## lithium hydride (LiH) (R3m, no. 160), -1.5% biaxial strain parallel to (0001)
r²SCAN+D4 results
ε(0): 12.1
experiment: unstrained LiH (Fm-3m): static permittivity = 12.9 (table mostly at 300 K)

## Rb2PdHg2Cl8 (C2/m, no. 12), sheared by +0.75% between the [010] and [001] axes
r2SCAN meta-GGA results
ε(0): 7.6